Simulation summary

Pb(AsF6)F [P-1, No. 2], (-131) surface plane, terminated by half a plane of F over half a plane of As2F10, 2 F, Pb, Pb, half a plane of F and As2F10, from the bulk band edges | DFT-HSE06 | electron affinity: 4.0 eV
Nb2RuPdSn2 [I-42d, No. 122], (001) surface plane, terminated by half a plane of RuPd over Nb2Sn2, from the bulk band edges | DFT-HSE06 | electron affinity: 3.7 eV
C24H24Cl6Cu2N4O8 [P-1], (001) surface, ending in half a plane of H over H, C (out of CH), OH, C, CuO2H2 (out of CuO2H3) and O, from the bulk band edges | DFT-HSE06 | electron affinity: 3.2 eV
ZnTiN2 [P3m1, No. 156], (11-20) surface plane, terminated by ZnTiN2 over ZnTiN2, from the bulk band edges | DFT-r2SCAN | electron affinity: 3.2 eV
Ba3P4O13 [P-1], (10-1) surface, ending in Ba over Ba and O, from the bulk band edges | DFT-r2SCAN | electron affinity: -0.4 eV
Ga2AlAsSe3 [Cm], (010) surface, ending in Ga2AlAsSe3 over Ga2AlAsSe3, from the bulk band edges | r²SCAN+rVV10 | electron affinity: 4.5 eV
Ba3Bi2Se6 [C2/m, No. 12], (001) surface plane, terminated by Se over Ba, from the bulk band edges | r²SCAN+rVV10 | electron affinity: 4.1 eV
CrVO4-III, (010) surface plane, terminated by half a plane of Cr over 2 O, from the bulk band edges | r²SCAN+U | electron affinity: 5.5 eV
La3MnGaS7 [P6_3, No. 173], (11-20) surface plane, terminated by La over LaS2, from the bulk band edges | DFT-r2SCAN | electron affinity: 1.9 eV
In2GeSe4 [C2/m], (100) surface, ending in half a plane of Ge over Se, from the bulk band edges | DFT-HSE06 | electron affinity: 4.4 eV
valentinite (Sb2O3), (110) surface plane, terminated by Sb over O, from the bulk band edges | DFT-HSE06 | electron affinity: 2.4 eV
HfV2MoO6 [R3], (11-20) surface, ending in O over 2 O, from the bulk band edges | DFT-HSE06 | electron affinity: 3.2 eV
GeS2 [I-42d, No. 122], (101) surface plane, terminated by half a plane of S over S and Ge, from the bulk band edges | DFT-HSE06 | electron affinity: 3.4 eV
Cu2ZnO4 [Fd-3m, No. 227], (311) surface plane, terminated by O (out of 3 O) over Cu, from the bulk band edges | DFT-HSE06 | electron affinity: 6.5 eV
AgNi(SO4)2 [P-1], (001) surface, ending in half a plane of Ag over O, from the bulk band edges | DFT-HSE06 | electron affinity: 5.5 eV
Co2Sn3Te3 [R-3, No. 148], (10-11) surface plane, terminated by half a plane of Sn2Te2 over SnTe2, from the bulk band edges | DFT-HSE06 | electron affinity: 4.0 eV
zincblende BeSe [F-43m, No. 216], (110) surface plane, terminated by BeSe over BeSe, from the bulk band edges | DFT-HSE06 | electron affinity: 3.0 eV
Zn2SnSiP4 [I-4, No. 82], (110) surface plane, terminated by ZnSnP2 over P, from the bulk band edges | DFT-HSE06 | electron affinity: 3.7 eV
LaY7O12 [I2_12_12_1, No. 24], (101) surface plane, terminated by LaO2 over Y2O2, from the bulk band edges | DFT-HSE06 | electron affinity: -0.2 eV
YAgS2 [Pnma, No. 62], (100) surface plane, terminated by S over Ag, from the bulk band edges | DFT-r2SCAN | electron affinity: 4.1 eV
Gd3NbO7 [P-1, No. 2], (010) surface plane, terminated by half a plane of O over 2 O, O, Gd2Nb2, O, 2 O, 2 O and 2 O, from the bulk band edges | DFT-HSE06 | electron affinity: 3.0 eV
NpI3 [Cmcm], (010) surface, ending in I over 2 I, from the bulk band edges | r²SCAN+rVV10 | electron affinity: 4.1 eV
Ba2Lu2O5 [Ima2], (110) surface, ending in half a plane of Lu over BaO, from the bulk band edges | DFT-HSE06 | electron affinity: 0.0 eV
CuIrSiS4 [Imma, No. 74], (101) surface plane, terminated by Si over Cu, from the bulk band edges | DFT-r2SCAN | electron affinity: 3.9 eV